{"compound": "Cu2InGaW4O16", "space_group": "C2, no. 5", "method": "MACE-MPA-0 (machine-learned potential)", "G_Hill [GPa]": 38.68, "Hill-averaged Young's modulus [GPa]": 104.9, "ω_max(Γ) of the simulation cell [cm⁻¹]": 788.3, "E_mix (ref. CuInW2O8 and CuGaW2O8, both C2/c) [meV/atom]": 5.706, "Poisson's ratio νH in the Hill approximation": 0.356, "longitudinal acoustic velocity (polycrystalline average) [km s⁻¹]": 4.769}
{"compound": "Hf4ZnSnC2", "space_group": "P-6m2, no. 187", "method": "SevenNet-l3i5 (machine-learned potential)", "G_Hill [GPa]": 57.13, "Hill-averaged Young's modulus [GPa]": 149.8, "second-order elastic constant C11 [GPa]": 210.0, "second-order elastic constant C12 [GPa]": 101.6, "second-order elastic constant C13 [GPa]": 95.18, "second-order elastic constant C33 [GPa]": 189.7}
{"compound": "Na2Zn2PAs", "space_group": "P-6m2, no. 187", "method": "PET-OMat-S (machine-learned potential)", "G_Hill [GPa]": 22.84, "Hill-averaged Young's modulus [GPa]": 56.45, "second-order elastic constant C11 [GPa]": 125.8, "second-order elastic constant C12 [GPa]": 47.09, "second-order elastic constant C13 [GPa]": 9.91, "second-order elastic constant C33 [GPa]": 29.03}
{"compound": "Ga2TeSe", "space_group": "R-3m, no. 166", "method": "PET-OMAD-S (machine-learned potential)", "G_Hill [GPa]": 21.55, "Hill-averaged Young's modulus [GPa]": 57.57, "second-order elastic constant C11 [GPa]": 89.08, "second-order elastic constant C12 [GPa]": 45.73, "second-order elastic constant C13 [GPa]": 41.87, "second-order elastic constant C33 [GPa]": 89.25}
{"compound": "Sc2CF2", "space_group": "P-3m1, no. 164", "method": "rVV10", "G_Hill [GPa]": 58.96, "Hill-averaged Young's modulus [GPa]": 142.4, "second-order elastic constant C11 [GPa]": 255.2, "second-order elastic constant C12 [GPa]": 73.10, "second-order elastic constant C13 [GPa]": 56.76}
{"compound": "Ni4MgSb", "space_group": "C2/m, no. 12", "method": "MACE-MPA-0 (machine-learned potential)", "remark": "doubtful", "G_Hill [GPa]": 30.30, "Hill-averaged Young's modulus [GPa]": 84.37, "Poisson's ratio νH in the Hill approximation": 0.392, "longitudinal acoustic velocity (polycrystalline average) [km s⁻¹]": 4.646, "S-wave velocity of the polycrystalline material [km s⁻¹]": 1.957, "elastic Debye temperature θD [K]": 277.9}
{"compound": "LiZrRhSn", "space_group": "F-43m, no. 216", "method": "SevenNet-l3i5 (machine-learned potential)", "G_Hill [GPa]": 28.50, "Hill-averaged Young's modulus [GPa]": 79.66, "second-order elastic constant C11 [GPa]": 141.4, "second-order elastic constant C12 [GPa]": 124.1, "second-order elastic constant C44 [GPa]": 59.71, "Poisson's ratio νH in the Hill approximation": 0.398}
{"compound": "Al4N3P", "space_group": "P-43m, no. 215", "method": "DFT (PBEsol)", "G_Hill [GPa]": 82.58, "Hill-averaged Young's modulus [GPa]": 210.5, "second-order elastic constant C11 [GPa]": 224.5, "second-order elastic constant C12 [GPa]": 121.2, "second-order elastic constant C44 [GPa]": 113.1, "Poisson's ratio νH in the Hill approximation": 0.275}
{"compound": "RuPd2NiGe2", "space_group": "P-4m2, no. 115", "method": "PET-OMat-S (machine-learned potential)", "G_Hill [GPa]": 37.03, "Hill-averaged Young's modulus [GPa]": 103.0, "second-order elastic constant C11 [GPa]": 178.7, "second-order elastic constant C12 [GPa]": 126.0, "second-order elastic constant C13 [GPa]": 142.5, "second-order elastic constant C33 [GPa]": 270.6}
{"compound": "Cd3HgS2Se2", "space_group": "R3m", "method": "PET-OMat-S (machine-learned potential)", "G_Hill [GPa]": 16.01, "Hill-averaged Young's modulus [GPa]": 43.19, "second-order elastic constant C11 [GPa]": 73.94, "second-order elastic constant C12 [GPa]": 36.41, "second-order elastic constant C13 [GPa]": 32.04, "second-order elastic constant C33 [GPa]": 78.77}
{"compound": "Hf2CuNi", "space_group": "Amm2, no. 38", "method": "SevenNet-0 (machine-learned potential)", "G_Hill [GPa]": 14.44, "Hill-averaged Young's modulus [GPa]": 41.69, "Poisson's ratio νH in the Hill approximation": 0.444, "longitudinal acoustic velocity (polycrystalline average) [km s⁻¹]": 3.472, "S-wave velocity of the polycrystalline material [km s⁻¹]": 1.102, "elastic Debye temperature θD [K]": 146.1}
{"compound": "Cd2HgSTe2", "space_group": "I-4m2, no. 119", "method": "DFT (PBEsol)", "G_Hill [GPa]": 14.56, "Hill-averaged Young's modulus [GPa]": 39.59, "second-order elastic constant C11 [GPa]": 72.22, "second-order elastic constant C12 [GPa]": 29.98, "second-order elastic constant C13 [GPa]": 40.74, "second-order elastic constant C33 [GPa]": 55.33}
{"compound": "AgGa3As2Te2", "space_group": "P-4m2, no. 115", "method": "DFT-LDA", "G_Hill [GPa]": 24.50, "Hill-averaged Young's modulus [GPa]": 64.89, "second-order elastic constant C11 [GPa]": 96.45, "second-order elastic constant C12 [GPa]": 36.25, "second-order elastic constant C13 [GPa]": 49.22, "second-order elastic constant C33 [GPa]": 92.56}
{"compound": "ZrAg2Ga", "space_group": "I4/mmm, no. 139", "method": "PET-OMAD-S (machine-learned potential)", "G_Hill [GPa]": 22.58, "Hill-averaged Young's modulus [GPa]": 63.09, "second-order elastic constant C11 [GPa]": 122.3, "second-order elastic constant C12 [GPa]": 99.21, "second-order elastic constant C13 [GPa]": 89.07, "second-order elastic constant C33 [GPa]": 120.0}
{"compound": "RbKH2Cl4", "space_group": "I422", "method": "DFT (PBEsol)", "G_Hill [GPa]": 7.51, "Hill-averaged Young's modulus [GPa]": 19.29, "ω_max(Γ) of the simulation cell [cm⁻¹]": 993.8, "E_mix (ref. KHCl2 and RbHCl2, both I4/mcm) [meV/atom]": 2.993, "Poisson's ratio νH in the Hill approximation": 0.284, "longitudinal acoustic velocity (polycrystalline average) [km s⁻¹]": 3.305}
{"compound": "Sn4S3O3", "space_group": "Cm, no. 8", "method": "rVV10", "G_Hill [GPa]": 12.62, "Hill-averaged Young's modulus [GPa]": 33.20, "ω_max(Γ) of the simulation cell [cm⁻¹]": 510.9, "Poisson's ratio νH in the Hill approximation": 0.315}
{"compound": "CuGaAl", "space_group": "P4/nmm, no. 129", "method": "MACE-MPA-0 (machine-learned potential)", "G_Hill [GPa]": 36.44, "Hill-averaged Young's modulus [GPa]": 95.77, "energy relative to the F-43m phase [meV/atom]": -1.57, "Poisson's ratio νH in the Hill approximation": 0.314, "longitudinal acoustic velocity (polycrystalline average) [km s⁻¹]": 4.984, "S-wave velocity of the polycrystalline material [km s⁻¹]": 2.594}
{"compound": "Al3Ga2Sb2As3", "space_group": "Cm, no. 8", "method": "DFT (PBEsol)", "G_Hill [GPa]": 35.89, "Hill-averaged Young's modulus [GPa]": 90.50, "ω_max(Γ) of the simulation cell [cm⁻¹]": 349.4, "E_mix (ref. Al5Sb2As3 and Ga5Sb2As3, both Cm) [meV/atom]": -9.920, "Poisson's ratio νH in the Hill approximation": 0.261, "empirically estimated Vickers hardness [GPa]": 5.420}
{"compound": "CdGePSb", "space_group": "I212121, no. 24", "method": "DFT (PBEsol)", "G_Hill [GPa]": 25.75, "Hill-averaged Young's modulus [GPa]": 67.10, "Poisson's ratio νH in the Hill approximation": 0.303, "longitudinal acoustic velocity (polycrystalline average) [km s⁻¹]": 4.129, "S-wave velocity of the polycrystalline material [km s⁻¹]": 2.195, "elastic Debye temperature θD [K]": 245.8}
{"compound": "LiCaScF6", "space_group": "P3", "method": "PET-MAD-S 1.6 (machine-learned potential)", "G_Hill [GPa]": 46.49, "Hill-averaged Young's modulus [GPa]": 119.9, "second-order elastic constant C11 [GPa]": 143.9, "second-order elastic constant C12 [GPa]": 64.82, "second-order elastic constant C13 [GPa]": 72.32, "second-order elastic constant C33 [GPa]": 149.3}
{"compound": "V4In3", "space_group": "P6/mmm, no. 191", "method": "MACE-MPA-0 (machine-learned potential)", "remark": "not the ground state", "G_Hill [GPa]": 29.52, "Hill-averaged Young's modulus [GPa]": 79.50, "second-order elastic constant C11 [GPa]": 141.2, "second-order elastic constant C12 [GPa]": 93.76, "second-order elastic constant C13 [GPa]": 43.18, "second-order elastic constant C33 [GPa]": 141.2}
{"compound": "Cd3ZnS3Te", "space_group": "P3m1, no. 156", "method": "PET-OMat-S (machine-learned potential)", "G_Hill [GPa]": 15.81, "Hill-averaged Young's modulus [GPa]": 42.74, "second-order elastic constant C11 [GPa]": 65.19, "second-order elastic constant C12 [GPa]": 36.67, "second-order elastic constant C13 [GPa]": 35.49, "second-order elastic constant C33 [GPa]": 90.75}
{"compound": "BaTiP2", "space_group": "R-3m, no. 166", "method": "PET-OMat-S (machine-learned potential)", "G_Hill [GPa]": 38.85, "Hill-averaged Young's modulus [GPa]": 98.24, "second-order elastic constant C11 [GPa]": 110.1, "second-order elastic constant C12 [GPa]": 36.86, "second-order elastic constant C13 [GPa]": 51.44, "second-order elastic constant C33 [GPa]": 132.3}
{"compound": "Cd2Zn2SSe3", "space_group": "P3m1, no. 156", "method": "Stillinger-Weber (force field)", "G_Hill [GPa]": 33.60, "Hill-averaged Young's modulus [GPa]": 85.78, "second-order elastic constant C11 [GPa]": 115.7, "second-order elastic constant C12 [GPa]": 42.87, "second-order elastic constant C13 [GPa]": 37.01, "second-order elastic constant C33 [GPa]": 110.8}